formula & space group & case & functional & remark & result \\
\hline
NaCd$_{2}$AlSe$_{3}$S & Cm, No. 8 & - & r2SCAN & - & average high-frequency dielectric constant 5.113; isotropically averaged refractive index n(λ → ∞) 2.261 \\
Ba$_{6}$ZrS$_{8}$ & Fm-3m, No. 225 & - & r2SCAN & - & average high-frequency dielectric constant 4.410; isotropically averaged refractive index n(λ → ∞) 2.100; linear birefringence (e-ray index minus o-ray index) 0.000 \\
Ba$_{2}$SrY$_{4}$O$_{9}$ & R3, No. 146 & - & r2SCAN & - & average high-frequency dielectric constant 3.803; isotropically averaged refractive index n(λ → ∞) 1.950; linear birefringence (e-ray index minus o-ray index) 0.017 \\
ordered Mg$_{0.5}$Hg$_{0.5}$S & Pmc2$_{1}$, No. 26 & - & PBEsol & doubtful & average high-frequency dielectric constant 6.211; direction-averaged lattice contribution to the thermal conductivity at room temperature 2.096 W/m·K; average lattice thermal conductivity of the isotopically pure crystal at room temperature 2.119 W/m·K; isotropically averaged refractive index n(λ → ∞) 2.492 \\
CdZrF$_{6}$ & Fm-3m, No. 225 & - & r2SCAN & - & average high-frequency dielectric constant 2.035; isotropically averaged refractive index n(λ → ∞) 1.427; linear birefringence (e-ray index minus o-ray index) 0.000 \\
Ca$_{2}$BiSbO$_{6}$ & R-3, No. 148 & - & PBEsol & - & average high-frequency dielectric constant 4.993; isotropically averaged refractive index n(λ → ∞) 2.234; linear birefringence (e-ray index minus o-ray index) -0.117 \\
K4ZnSb2 & R-3m & +2% biaxial strain in the (10-10) plane, other dimensions held & r2SCAN & doubtful & average high-frequency dielectric constant 4.674; isotropically averaged refractive index n(λ → ∞) 2.162 \\
Li$_{2}$CaMgCl$_{6}$ & R3, No. 146 & - & r2SCAN+D3(BJ) & - & average high-frequency dielectric constant 2.785; isotropically averaged refractive index n(λ → ∞) 1.669; linear birefringence (e-ray index minus o-ray index) 0.000 \\